Simulation summary

* Ge–O bond breaking by HF(aq) in the oxide of SiGe modeled as a Ge(OH)<sub>2</sub>F-OSiH<sub>3</sub> cluster, microsolvated by 3 extra waters, 1 mol/L etchant, associative route: ωB97M-V/C-PCM//B3LYP-D4 (remark: this method missed its lab check; in ωB97M-V/SMD it lies below a neighboring minimum, so is no barrier from that side) G<sub>rel</sub> of the 3rd TS (2 H transfers, T = 25 °C, separated reactants as reference) 30.6 kJ/mol, ΔG<sub>TS4</sub> relative to the sum of the isolated reactants (H transfer, T = 25 °C) 23.8 kJ/mol